First-principles data

| Compound | Space group | Theory | Result |
|---|---|---|---|
| TbErAc2O6 | P21/c | DFT (r2SCAN) | nearest neighbours (Er–O) 2.23 Å; nearest neighbours (Tb–O) 2.27 Å; nearest neighbours (Ac–O) 2.47 Å |
| BiIn₂Ba | P4/mmm, no. 123 | r2SCAN+rVV10 | volume 32 Å³ per atom |
| Au₂RhLa₅ | Pbam, no. 55 | DFT (r2SCAN) | absorption of a small sphere in water (400 to 700 nm) 24 μm²/μm³; absorption of a small sphere in water (700 to 1350 nm) 5.1 μm²/μm³ |
| Na₁₀O₃Cl₄ | I4/mmm, no. 139 | r2SCAN with spin–orbit coupling | valence spin splitting 0.00 meV; valence spin splitting coefficient α 0.00 eV Å; conduction spin splitting 0.00 meV; conduction spin splitting coefficient α 0.00 eV Å |